First-principles data

* half-Heusler YNiSb: r²SCAN+rVV10 theoretical band gap E$_{g}$ 0.4 eV
* Na$_{4}$CoO$_{4}$ (Cmcm, No. 63): r2SCAN meta-GGA theoretical band gap E$_{g}$ 1.5 eV
* Fe$_{3}$O$_{4}$F (Cc, No. 9): r²SCAN+U ΔH$_{f}$ -1.8 eV per atom
* W$_{6}$Co$_{6}$Si (R-3m, No. 166): r2SCAN meta-GGA volumetric mass density 15.11 g/cm3, atomization energy per atom 6.28 eV per atom, electronic DOS g(E$_{F}$) 0.59 per eV per atom
* CsHgCl$_{3}$ (P3$_{1}$21, No. 152): r²SCAN+rVV10 modulus of rigidity (G) 7 GPa, modulus of elasticity in tension 19 GPa
* wurtzite magnesium telluride (P6$_{3}$mc, No. 186): HSEsol theoretical smallest direct gap 3.28 eV, theoretical energy gap including spin-orbit interaction 3.00 eV, volumetric mass density 3.81 g/cm3, energy above the lowest-energy combination of other phases -475 meV atom⁻¹ [measured: band gap = 3.49 eV (β, wurtzite, direct), density = 3.86 g/cm³ (hexagonal)]
* HfGeTe4 (Cmc21): r²SCAN+D4 ΔE$_{vac}$ across an isolated layer 0.00 eV
* rhombohedral antimony(III) selenide: r2SCAN meta-GGA volumetric mass density 5.63 g/cm3, energy above the lowest-energy combination of other phases 25 meV atom⁻¹, atomization energy per atom 2.80 eV per atom [measured: Sb2Se3 (Pnma): density = 5.81 g/cm³ (300 K), cohesive energy = 2.82 eV per atom (heats of formation)]